Calculated properties

Calculations on interstitial F in Au (Fm-3m) (under 1 bar each of HF and H2, if no compound forms) with r2SCAN (remark: not checked against measurements) yield a common logarithm of the equilibrium F-to-host atom ratio in solid solution at 100 °C of -38.8, a common logarithm of the equilibrium F-to-host atom ratio in solid solution at 400 °C of -23.3 and a common logarithm of the equilibrium F-to-host atom ratio in solid solution at 800 °C of -16.0.
With r²SCAN+rVV10 on rescaled r²SCAN geometries, we obtain for a fluorine interstitial in V (Im-3m, cubic) (in equilibrium with F2 at 1 bar, compound phases excluded) (remark: not checked against measurements; run without spin, though r2SCAN would give the crystal moments; beyond the dilute limit, so only a formal value) a common logarithm of the equilibrium F-to-host atom ratio in solid solution at 100 °C of 30.7, a common logarithm of the equilibrium F-to-host atom ratio in solid solution at 400 °C of 15.3 and a common logarithm of the equilibrium F-to-host atom ratio in solid solution at 800 °C of 8.2.